Computed values

ordered ZnTe₀.₅Se₀.₅ in I4̄2d; DFT-PBEsol; volume: 24.9 Å³ per atom
Ga₂O₅Zn₂ in R3m; MACE-MPA-0 (machine-learned potential); volume: 11.4 Å³ per atom
Ag₂AlCl₆FeI₂ in P1, (1,1) superlattice; DFT (r2SCAN); mean distance from Al to its 3 nearest neighbours: 2.149 Å
GaOPZn in Pmc2₁; revTPSS; density of states within about 0.4 eV of the Fermi level: 0.121 states/eV per atom
Co₂HfIn₂Pd₂Ti in P4/nmm, (2,2) superlattice; PET-OMat-S (machine-learned potential); formation energy: -0.45 eV per atom
CaMnO2 in Pmmn, 2 + 2 superlattice; DFT (r2SCAN); largest spin moment on one atom: 4.520 μB
Fe₃Mo in Cmcm; DFT-PBEsol; formation energy: 0.07 eV per atom
Ge₄Ta₂TiV₄Zr in Pmm2, (1,1) superlattice; hybrid DFT (HSE06) (remark: doubtful: it includes the strain energy of another functional's geometry); formation energy: -0.65 eV per atom